Calculated properties

At the rev-vdW-DF2 level, the reaction Si2H6* → 2 SiH3* on Mo(110) precovered with 8.0 O per nm² (1.12 nm² cell) (remark: this method missed its lab check on clean surfaces' barriers; the layer rearranges into a higher form than its reference, and a lower one may exist; an adsorbed state may be short-lived) shows an activation energy of the reverse reaction from the separately adsorbed products of 0.94 eV.